HSE12s gives the (100) surface of calcium orthostannate in #55 (11.5 Å thin film) a calculated bandgap of 3.28 eV. When bulk Ca2SnO4 (Pbam) is measured, the band gap is 5.05 eV.